{"compound": "Ba2LiNaP2", "space_group": "Ibam", "method": "HSEsol", "computed band gap [eV]": 0.8}
{"compound": "AlSbO4 (aluminium antimonate)", "space_group": "P-42_1m", "method": "PBE", "formation energy [eV/atom]": -2.0}